Q: What does r²SCAN give for Sc12C5N in C2/m?
A: The elastic constant (C11) is 216 GPa, the elastic constant (C12) is 60.0 GPa, the elastic constant (C13) is 21.3 GPa, the elastic constant (C22) is 216 GPa, the elastic constant (C23) is 21.4 GPa and the elastic constant (C33) is 162 GPa.

Task: estimate the r²SCAN result for Zr8Co3Au in C222.
Answer: net spin moment (with spin-orbit coupling) 1.08 μB per formula unit

Q: What does r2SCAN+rVV10 give for Ba8SbP4 in C2/m?
A: The field gradient Vzz (Sb) is -15.3 ×10²¹ V/m², the field gradient's asymmetry (Sb) is 0.14, the quadrupole coupling size (Sb) is 201 MHz and the highest NQR line (Sb) is 60.0 MHz.

Task: estimate the r2SCAN+rVV10 result for SrCaAg2Sb2 in P-3m1.
Answer: formation energy -0.83 eV/atom